DFT results

Compound  Symmetry  Functional  Transverse speed of sound in a polycrystal [km/s]  Elastic Debye temperature [K]
B3GaN4  P3m1  GGA-PBEsol  7.121  1215